Crystal & Case & Theory & Remark & Charge state stable throughout the band gap of Si$_{0.75}$Ge$_{0.25}$ [e] \\
\hline
SiO$_2$ on biaxially strained Si$_{0.75}$Ge$_{0.25}$(001) (in-plane lattice constant of Si) & Si dangling bond (backed by two Si and one Ge, a model of the Pb1 centre) with added SH near the interface, Si$_{0.75}$Ge$_{0.25}$ side of interface 1, d = 1.0 Å & HISS & one site in one model; shallow levels aren't counted; a lower structure may be missing; the passivant also bonds to other atoms; its depth differs with its charge & 0.00 \\